DFT results

formula & case & functional & remark & quadrupole coupling C_Q of ⁷¹Ga [MHz] \\
\hline
amorphous InGaZnO4 of low density (4.75 g/cm³) & Ga atom (bonded to 4 O; 3.81 Å from the defect) at interstitial H (charge -1; as a hydroxyl; nearest metals Ga at 2.3 Å, In at 2.6 Å, Zn at 3.0 Å, Ga at 3.1 Å and In at 3.1 Å) & HSE06 on r2SCAN geometries & such values missed their lab check; a learned potential made the glass; metals trap two of the electrons, and in HSE06 such forms are almost never as stable as charge +1 & 15.8 \\